{"compound": "am-InGaZnO4", "system": "Ga atom (bonded to 4 O at 1.82 to 1.88 Å) (the higher in coupling of 2 such), defect-free, quenched sample 1", "method": "LAK on r2SCAN geometries", "remark": "such values missed their lab check; a learned potential made the glass", "⁷¹Ga quadrupole coupling C_Q (eQV_zz/h) [MHz]": 14.3}